DFT results

Task: estimate the DFT-HSE06 result for V₂Rb₂Br₅Cl in Amm2, orthorhombic (remark: not the ground state; doubtful: it includes the strain energy of another functional's geometry).
Answer: enthalpy of mixing ΔH_mix from the P63/mmc end members RbVBr₃ and RbVCl₃ -12.42 meV atom⁻¹

Q: What does EAM (force field) give for Pd₅NiTi₂ in I4/mmm, tetragonal?
A: The polycrystalline transverse sound velocity is 2.013 km/s and the Debye temperature derived from elastic moduli is 272.4 K.

Task: estimate the DFT-r2SCAN result for CdGeN₂ in I4̄2d, tetragonal (biaxial ε∥ = +0.8%, (001) plane).
Answer: elastic strain energy 0.790 meV atom⁻¹ and mean in-plane stress (negative in compression) 1.272 GPa

Task: estimate the DFT-r2SCAN result for VCa₂AsO₇ in Cm, monoclinic (+1% strain along the [100] axis, no transverse cell relaxation) (remark: without LO-TO splitting).
Answer: highest Γ-point phonon frequency 928 cm^-1

Q: What does AM05 give for AlAg₂Ca₃ in P4/mmm, tetragonal?
A: The formation enthalpy is -0.22 eV per atom.

Task: estimate the mBJ result for Sr2Ca2Bi2S in I4/mmm.
Answer: calculated band-gap energy 1.28 eV

Task: estimate the MACE-MPA-0 (machine-learned potential) result for Si3Ge3N8 in R-3m (on the lattice of Zr3Si3N8) (remark: without LO-TO splitting).
Answer: highest Γ-point phonon frequency 687 cm^-1

Q: What does DFT-r2SCAN give for SnGaMn in I4mm, tetragonal (biaxial ε∥ = +1%, (001) plane)?
A: The magnetization M is 0.00 Bohr magnetons per atom.

Q: What does DFT-r2SCAN give for GaTaHf in Ima2, orthorhombic?
A: The λe-ph is 0.289 and the electronic mean free path at T = 300 K is 8.229 nm.

Task: estimate the DFT-r2SCAN result for CuMo₂ in I4/mmm, tetragonal (keeping the Mo₂Al lattice).
Answer: ρλ figure of merit for basal-plane transport 6.848 10⁻¹⁶ Ω m² and product of resistivity and electron mean free path along the c direction 11.11 10⁻¹⁶ Ω m²

Task: estimate the DFT (LDA) result for Zr2S in P63/mmc (-0.75% uniaxial strain along [0001]).
Answer: V/N 19.2 Å³ per atom

Q: What does DFT-r2SCAN give for ZrTiAg in I4mm (-2% uniaxial strain along [100]) (remark: without LO-TO splitting)?
A: The highest Γ-point phonon frequency is 248 cm^-1.

Task: estimate the vdW-DF result for wurtzite CdO (-1% [11̄00] uniaxial strain).
Answer: elastic strain energy 0.266 meV atom⁻¹ and σ (uniaxial, tension positive) -0.500 GPa

Task: estimate the PET-OMat-S (machine-learned potential) result for NiPtCo₂Mo₂ in P4/mmm, tetragonal (keeping the Fe₂Co₂PtNi lattice).
Answer: lowest optical-branch frequency at the BZ center (negative for an imaginary mode) 61.73 cm^-1

Q: What does PET-OMat-S+D3(BJ) (machine-learned potential) give for ordered Ba₀.₅Ca₀.₅As in P6̄m2, hexagonal (-2% [11̄00] uniaxial strain)?
A: The elastic strain energy is 1.393 meV atom⁻¹ and the σ (uniaxial, tension positive) is -0.754 GPa.

Task: estimate the DFT-PBEsol result for Zr3CuAu2Ga3Sn3 in P-1 (-1% biaxial strain in the (010) plane).
Answer: lowest optical-branch frequency at the BZ center (negative for an imaginary mode) 37.24 cm^-1